a-In–Ga–Zn–O with cation ratio In:Ga:Zn = 2:1:3, Zn atom (bonded to 4 O; 3.27 Å from the defect) at an O vacancy (charge 0; the missing O was bonded to 1 In, 1 Ga and 1 Zn; nearest metals Ga at 1.7 Å, Zn at 1.7 Å, In at 2.2 Å, In at 3.0 Å and Zn at 3.3 Å)
functional: DFT (r2SCAN)
remark: not checked against measurements; a learned potential made the glass; with the core hole its sign may differ
initial-state chemical shift of the Zn 1s binding energy from its mean in the defect-free film: -0.01 eV
defect-induced initial-state shift in the Zn 1s binding energy of the same atom: -0.10 eV